DFT results

According to SCAN, Li6CSe (P-6m2) has a density of states within about 0.2 eV of the Fermi level of 0.083 states/eV per atom.
According to r²SCAN, LaTiO2Se (P4/mmm) has a density of states within about 0.2 eV of the Fermi level of 0.374 states/eV per atom.